HfZrS4 (P2/m), +2% biaxial strain in the (100) plane, other dimensions held
functional: DFT (PBEsol)
remark: doubtful
electron band mass: 0.63 m_e

CdMnS₂ (Cm)
functional: DFT (r2SCAN)
electron band mass: 0.23 m_e

gallium orthotantalate (Cmc2₁), ε_biax = +2% in the (010) plane
functional: DFT (PBE)
electron band mass: 0.65 m_e

α-caesium antimony chloride (P321), ε_biax = -2.25% in the (11-20) plane
functional: BLYP
remark: doubtful: the result may have an error that comes from the set-up or the analysis
electron band mass: 0.92 m_e

anatase titania
functional: DFT (PBEsol)
electron band mass: 0.56 m_e
experiment: electron mass = 1 m_e (anatase, single crystal)

ordered SnS₁.₅Se₀.₅ (P3m1), ε_biax = +0.5% in the (0001) plane
functional: PBE+D3(BJ)
electron band mass: 0.35 m_e

BiSb₃Se₄Te₂ (Pm), (001)-plane biaxial strain: +3%, cell clamped out of plane
functional: TPSS
electron band mass: 0.14 m_e

YAl₃N₄ (Pm-3m)
functional: rSCAN
electron band mass: 0.27 m_e

Ga₂ScAlO₆ (P1), ε_biax = +0.5% in the (100) plane
functional: DFT-LDA
electron band mass: 0.35 m_e

ordered Ge₁.₅Si₁.₅N₄ (Pm), (010)-plane biaxial strain: +1.6%, cell clamped out of plane
functional: DFT (r2SCAN)
electron band mass: 0.35 m_e

ordered SnS₀.₅Se₁.₅, 2D sheet
functional: DFT (r2SCAN)
remark: doubtful
electron band mass: 0.33 m_e

Zn3SeTe2 (P3m1)
functional: r²SCAN+rVV10
electron band mass: 0.13 m_e

ordered Ge₀.₂Si₀.₈ (R3m), ε_biax = +2% in the (10-10) plane
functional: mBJ
electron band mass: 0.30 m_e

La₃Ti₂N₃O₄ (I-4m2), uniaxial strain ∥ [001]: -0.5%
functional: DFT (PBEsol)
electron band mass: 0.43 m_e

cubic barium tin oxide, uniaxial strain ∥ [001]: -0.5%
functional: DFT (r2SCAN)
electron band mass: 0.19 m_e
experiment: BaSnO3 (cubic perovskite, Pm-3m): electron mass = 0.19 m_e (film, 1.6e+19 carriers per cm³, n-type, at or below this carrier density)

ordered Sc₀.₄In₀.₄Al₀.₂N (C2/m)
functional: DFT (PBE)
electron band mass: 0.52 m_e